First-principles data

Glide on (111) with slip vector 1/6[11$\bar{2}$] in Ir in No. 225 (beside an intrinsic fault, as in twinning) was studied in LDA on r2SCAN geometries (remark: not checked against measurements), where its unstable SFE with respect to the perfect crystal, out-of-plane relaxation only equals 997 mJ/m² and its generalized stacking fault energy (GSFE) at the end of the slip path, referenced to the perfect crystal, relaxed only normal to the fault plane equals 376 mJ/m².